Computed values

ilmenite-type MnZnO3 / r2SCAN / atomic volume 9.7 Å³/atom
monoclinic TiMnBr5 (C2/m) / r2SCAN+U+rVV10 / atomic volume 27.9 Å³/atom